compound  space group  case  functional  remark  result  measured
NiAs-type PtSb  -  compare: mixture  LDA against the same mixture  -  LDA energy relative to the mixture of competing phases -28 meV atom⁻¹  -
BaTe2  C2/c  -  r²SCAN  -  magnetic moment per atom 0.00 Bohr magnetons per atom  -
Be4In5Al3S16  #2  -  r²SCANh  -  cell volume per atom 18.9 Å3/atom  -
Rb2O3H4  #6  -  a learned potential, which relaxed it where DFT didn't  -  average atomic volume at the MLIP-relaxed geometry 13.02 Å3/atom; ML-potential formation energy at its own relaxed geometry -1.359 eV atom⁻¹; energy above hull after MLIP-only relaxation 39 meV atom⁻¹  -
cubic potassium magnesium chloride  -  -  G0W0 with the Bethe-Salpeter equation (from r²SCAN)  estimated for the indirect exciton, with the direct one at 7.59 eV  calculated optical band gap (G0W0-BSE) 7.14 eV  -
CoCrO(PO4)  #15  -  r²SCAN+U  -  D_calc 4.26 g/cm^3; energy relative to competing phases 11 meV atom⁻¹  -
Th6Au3Sn  #186  -  r²SCAN  -  E_form -0.37 eV atom⁻¹  -
alpha-NaFeO2-type KBiSe2  -  -  r²SCAN+rVV10  -  D_calc 5.62 g/cm^3; energy relative to competing phases -66 meV atom⁻¹; cohesive energy Ec 3.15 eV atom⁻¹  -
CaLaY3Si3O13  #173  -  r²SCAN  -  calculated energy band gap 5.19 eV  -
Tl2FeVF6  #71  -  r²SCAN+U  -  magnetic moment per atom 0.00 Bohr magnetons per atom  -
CsPdH  Cmcm  -  r²SCAN  -  E_form -0.30 eV atom⁻¹  -
AcFeMoO6  #129  -  r²SCAN+U  -  calculated minimum direct band gap 2.06 eV  -
scandium tribromide (ScBr3)  #148  -  PBE  -  D_calc 3.26 g/cm^3; energy relative to competing phases -662 meV atom⁻¹; cohesive energy Ec 3.81 eV atom⁻¹  ScBr3 (FeCl3 type, R-3): density = 3.93 g/cm³ (298 K)
MnV2Te3  #164  -  r²SCAN  -  cell volume per atom 24.1 Å3/atom  -
Ca2AuSb  #62  -  r²SCAN+rVV10  -  magnetic moment per atom 0.00 Bohr magnetons per atom  -
SrLaCoO4  #129  -  r²SCAN+U  -  cell volume per atom 14.2 Å3/atom  -
manganese(II) hexafluoroarsenate (Mn(AsF6)2)  #122  -  r²SCAN+U  the magnetic order is undecided  magnetic moment per atom 0.00 Bohr magnetons per atom  -
Cs3Co2Fe2O8  #1  -  r²SCAN+U  -  E_form -1.51 eV atom⁻¹  -
Fe8Si3O16  Cm  -  r²SCAN+U  -  D_calc 4.70 g/cm^3; energy relative to competing phases 40 meV atom⁻¹  -
cuprous bromide (CuBr)  #164  -  r²SCAN+rVV10  -  magnetic moment per atom 0.00 Bohr magnetons per atom  -
calcium arsenide (Ca3As2)  #167  -  HSE06  -  calculated energy band gap 1.89 eV  -
barium digermanide (BaGe2)  #74  -  r²SCAN  -  D_calc 5.51 g/cm^3; cohesive energy Ec 3.82 eV atom⁻¹; DOS(EF) 0.403 per eV per atom  BaGe2 (orthorhombic BaSi2 type, Pnma): density = 5.14 g/cm³
CsCuCoF7  #7  -  r²SCAN+U  -  E_form -2.17 eV atom⁻¹  -
Co2O(SO4)  #141  -  r²SCAN+U+rVV10  -  magnetic moment per atom 0.00 Bohr magnetons per atom  -
wurtzite beryllia  -  -  HSE06  -  calculated minimum direct band gap 9.58 eV  band gap = 10.5 eV (300 K, average over anisotropy)
Ca4GdO(BO3)3  Cm  -  PBE  -  E_form -2.98 eV atom⁻¹  -
NaMn4AsTe3  #99  -  r²SCAN+rVV10  -  cell volume per atom 28.3 Å3/atom  -
AgCdP7  #150  -  HSE06  -  calculated minimum direct band gap 2.05 eV  -
U5Ge3Si  P63/mcm  -  PBE  -  cell volume per atom 20.5 Å3/atom  -
Zr2RuPd  #225  -  PBE  -  D_calc 8.92 g/cm^3; energy relative to competing phases 65 meV atom⁻¹; cohesive energy Ec 6.31 eV atom⁻¹; DOS(EF) 0.90 per eV per atom  -
NbReO4Cl4  #38  -  r²SCAN+rVV10  -  E_form -1.73 eV atom⁻¹  -
Li2BeCl4  Fd-3m  -  r²SCAN  -  cell volume per atom 17.6 Å3/atom  -